First-principles data

Task: estimate the DFT (r2SCAN) result for monoclinic Ni$_{2}$SrC$_{2}$ in Pm.
Answer: magnetic moment per atom 0.0 μB/atom

Task: estimate the r²SCAN+rVV10 result for CoSiTe4 in P2/m.
Answer: atomic volume 25 Å3/atom

Q: What does r²SCAN+rVV10 give for orthorhombic CuSeO$_{4}$ in Pnma?
A: The heat of formation is -0.7 eV/atom.
When CuSeO4 (phase not stated) is measured, the formation enthalpy is -114.36 kcal/mol (298 K).

Task: estimate the r²SCAN+rVV10 result for orthorhombic CuPdVP$_{2}$ in Pnma.
Answer: atomic volume 14 Å3/atom

Q: What does r²SCAN+U give for the (100) surface of NiV2O6 in P-1?
A: The surface energy σ is 0.7 J/m².

Task: estimate the r²SCAN+rVV10 result for monoclinic BiAg$_{2}$GeO$_{5}$ in Cc.
Answer: atomic volume 14 Å3/atom

Task: estimate the r²SCAN+rVV10 result for triclinic Ge$_{3}$As$_{2}$Se$_{3}$ in P$\bar{1}$.
Answer: mass density 4.87 g/cm³, decomposition energy ΔE$_{d}$ (compound minus competing phases) 12 meV atom⁻¹ and cohesive energy per atom 3.50 eV/atom

Q: What does PBEsol+DMFT at 600 K with a fixed double counting give for CoPd6PtSi4 in P-62m (double counting: fixed, bands: pbesol, kelvin: 600)?
A: The percentage of magnetic-ion-derived states at the poorer edge of the DMFT gap E$_{g}$, reported as 0 if E$_{g}$ is zero or set by a wide band is 0.00 %.